WC run on RhIrMnTa (space group Pmmm) (remark: doubtful: it includes the strain energy of another functional's geometry) finished: mixing energy relative to TaMnIr2 and TaMnRh2 in the P4/mmm structure = -3.232 meV atom⁻¹